Rb2AgTlF6 in C2/m, +1% uniaxial strain along [100] | HSE06 | calculated energy band gap: 2.7 eV
C<sub>15</sub>H<sub>26</sub>O<sub>3</sub>S in P1, at 1.5 GPa | evGW0@r²SCAN | calculated E<sub>g</sub> (direct): 7.381 eV
BaMgAg<sub>2</sub>As<sub>2</sub>O<sub>8</sub> in P-3 | LDA (remark: doubtful: it includes the strain energy of another functional's geometry) | heat of formation: -1.7 eV/atom
C<sub>2</sub>H<sub>9</sub>N<sub>4</sub>Te<sub>4</sub>P in Cc, at 2.5 GPa | r2SCAN | reciprocal of the direction-averaged inverse hole effective mass: 0.923 m_e
Cr3NiAl4 in P4/mmm | PET-OMat-S (machine-learned potential) | average volume per atom: 13 Å3/atom
Fe<sub>3</sub>Ir<sub>5</sub>CoNi in Pm | TM (remark: doubtful: the cells may be in different spin or electronic states, so their differences needn't come from the stated change) | total magnetic moment per atom: 0.7 μ_B/atom
Ti6In2N in P-3m1, at 3 GPa | SOGGA | average DOS within approximately ±0.2 eV of the Fermi level: 1.173 states/eV per atom
NbMnGa in P6<sub>3</sub>/mmc | r2SCAN (remark: doubtful; without LO-TO splitting) | highest phonon wavenumber at q = 0 (without LO–TO splitting): 257 cm⁻¹